Calculated properties

Bi₂ZnPt₂ (space group Immm) was studied in r²SCAN, where its magnetic moment equals 0.00 Bohr magnetons per atom.
CuPN₂ (space group R-3m) was studied in r²SCANh, where its magnetic moment equals 0.00 Bohr magnetons per atom.
Nb₃KO₂N₄ (space group C2/c) was studied in r²SCAN+rVV10, where its magnetic moment equals 0.00 Bohr magnetons per atom.
LaKCs₂F₆ (space group I4/m) was studied in r²SCAN, where its magnetic moment equals 0.00 Bohr magnetons per atom.
Ni₃Na₂O₆ (space group C2/m) was studied in r²SCAN, where its magnetic moment equals 0.00 Bohr magnetons per atom.
Ac₂CaS₄ (space group Pbam) was studied in r²SCAN, where its magnetic moment equals 0.00 Bohr magnetons per atom.
Within r²SCAN+rVV10, lithium borohydride (space group F-43m) is found to have a magnetic moment of 0.00 Bohr magnetons per atom.
Within r²SCAN, YMn2GeSi (space group I4mm) is found to have a magnetic moment of 0.00 Bohr magnetons per atom.
Within r²SCAN, Ga₂LaH (space group P-6m2) is found to have a magnetic moment of 0.00 Bohr magnetons per atom.
Within GGA-PBE, HfKCsTe₃ (space group Cmcm) is found to have a magnetic moment of 0.00 Bohr magnetons per atom.
MgLu (space group Fd-3m) was studied in r²SCAN, where its magnetic moment equals 0.00 Bohr magnetons per atom.
Cd₂AgRhH₂ (space group P4/mmm) was studied in r²SCAN, where its magnetic moment equals 0.00 Bohr magnetons per atom.
Within r²SCAN, Pb₁₂Ni₂Ca₃ (space group I4/mmm) is found to have a magnetic moment of 0.00 Bohr magnetons per atom.
Within GGA-PBE, U5Sb3Te (space group P63/mcm) is found to have a magnetic moment of 1.60 Bohr magnetons per atom.
Within r²SCAN+U, triclinic perovskite bismuth nickelate is found to have a magnetic moment of 0.00 Bohr magnetons per atom.
Within HSEsol, Na2CdGeS4 (space group I-4) is found to have a magnetic moment of 0.00 Bohr magnetons per atom.
TiU₂O₆ (space group Ccce) was studied in r²SCAN (remark: the magnetic order is undecided), where its magnetic moment equals 0.44 Bohr magnetons per atom.
Within r²SCAN, BiGdF₆ (space group Amm2) (remark: the magnetic order is undecided) is found to have a magnetic moment of 0.88 Bohr magnetons per atom.
Mg₄BaGeAs₂ (space group R-3m) was studied in r²SCAN+rVV10, where its magnetic moment equals 0.00 Bohr magnetons per atom.
Within r²SCAN, SnCuLu (space group P6₃mc) is found to have a magnetic moment of 0.00 Bohr magnetons per atom.
Within r²SCAN, MoTi₂Ge₆ (space group C222) is found to have a magnetic moment of 0.00 Bohr magnetons per atom.
YbCrTeO6 (space group P-31c) was studied in r²SCAN+U, where its magnetic moment equals 0.00 Bohr magnetons per atom.
P₃N₃Br₆ (space group Cm) was studied in r²SCAN+D4, where its magnetic moment equals 0.00 Bohr magnetons per atom.
ordered Na₀.₆Li₁.₄S (space group Cm) was studied in r²SCAN+rVV10, where its magnetic moment equals 0.00 Bohr magnetons per atom.
Within r²SCAN, Na2La2Fe2Cl3 (space group P-3m1) is found to have a magnetic moment of 0.00 Bohr magnetons per atom.
LiReO4 (space group P6422) was studied in GGA-PBE, where its magnetic moment equals 0.00 Bohr magnetons per atom.
Li₂H₂SeS (space group Pmc2₁) was studied in r²SCAN, where its magnetic moment equals 0.00 Bohr magnetons per atom.
AuLiNa₂S₂ (space group Ibam) was studied in r²SCAN, where its magnetic moment equals 0.00 Bohr magnetons per atom.
Within r²SCAN, RbFeHfF7 (space group Amm2) is found to have a magnetic moment of 0.00 Bohr magnetons per atom.
Within r²SCAN, GdNi3B (space group Pm-3m) is found to have a magnetic moment of 1.65 Bohr magnetons per atom.
Within r²SCAN+rVV10, CdCaBaSb₂ (space group Cmc2₁) is found to have a magnetic moment of 0.00 Bohr magnetons per atom.
Cs2ZnCo2S4 (space group P42/nnm) was studied in r²SCAN, where its magnetic moment equals 0.00 Bohr magnetons per atom.